Simulation summary

At the r2SCAN+rVV10 level, As2 Cs3 In1 (Pbca) shows a computed E_g of 0.97 eV. At the optB86b-vdW level, As2 Hg1 (P63/mmc) shows a computed E_g of 0.00 eV. At the r2SCANh level, O5 Si1 W1 (C2/c) shows a computed E_g of 3.71 eV. According to DFT-HSE06, Bi1 Br3 (R-3c) has a computed E_g of 2.37 eV. At the DFT-HSE06 level, Bi3 Lu1 O6 (R3) shows a computed E_g of 3.32 eV. According to DFT-HSE06, Mg3 Sb2 (C2/m) has a computed E_g of 0.98 eV. Measurements on Mg3 Sb2 (P-3m1) find a band gap of 0.8 eV. At the DFT-HSE06 level, In2 O6 W1 (P321) shows a computed E_g of 4.22 eV. According to DFT-HSE06, O6 Se2 Zr1 (P21/c) has a computed E_g of 5.22 eV. At the DFT-r2SCAN level, Al1 Be15 C8 (F-43m) shows a computed E_g of 0.00 eV. At the DFT-HSE06 level, Bi2 F2 O4 Th1 (Cmcm) shows a computed E_g of 3.66 eV. According to DFT-HSE06, Cu2AgSnP7 (P-1) has a computed E_g of 1.09 eV. According to DFT-HSE06, Li3Ta3W2Fe5Ge5 (C2) has a computed E_g of 1.13 eV.